Y6PbGe3Si4 (space group No. 1) by DFT (PBEsol) -> volume 21.4 Å³ per atom
CoCu3 (space group No. 129) by r2SCAN+rVV10 (remark: doubtful: it includes the strain energy of another functional's geometry) -> formation energy 0.04 eV per atom
Hf3TiS8, sheet, at the lattice parameters of Hf3TiSe8 by DFT-LDA -> calculated band gap 0.82 eV
NbPt3S8 (space group P-3m1), +2.4% biaxial strain in the (0001) plane by PBEsol+DMFT -> largest lasting moment of a d shell in the paramagnet 0.278 μB, largest instantaneous moment of a d shell 1.698 μB, mass enhancement of the quasiparticles 1.196